| crystal | symmetry | theory | result |
|---|---|---|---|
| orthorhombic Sr6Ga2Bi | Immm | r2SCAN | μ_0M_s 0.030 T; P(EF) 5 % |
| hexagonal PuCoSn | P-62m | r2SCAN | μ_0M_s 0.86 T; P(EF) 71 % |
| CsCrP2OS6 | C2 | r²SCAN+rVV10 | μ_0M_s 0.13 T |
| orthorhombic La2AgAs | Cmcm | r²SCAN+rVV10 | μ_0M_s 0.028 T; P(EF) -34 % |
| cubic Cs4SrPu3O12 | Im-3m | r2SCAN | μ_0M_s 0.20 T |
| rhombohedral Ca2YNi9 | R-3m | r2SCAN | μ_0M_s 0.17 T; P(EF) -40 % |
| tetragonal MoFeRhPt | I-4m2 | r2SCAN | μ_0M_s 0.51 T; P(EF) -29 % |
| monoclinic Tl3Np2VSe6 | C2/m | r²SCAN+rVV10 | μ_0M_s 0.35 T; P(EF) 100 % |
| CsLiIrF6 | P312 | r2SCAN | μ_0M_s 0.073 T |
| tetragonal LaCoAsN | P4/nmm | r2SCAN | μ_0M_s 0.11 T; P(EF) 18 % |
| Ba2Ag3Ga | Imm2 | r2SCAN | μ_0M_s 0.036 T; P(EF) -15 % |
| tetragonal Hf2FeZn | P4/mmm | r2SCAN | μ_0M_s 0.083 T; P(EF) -1 % |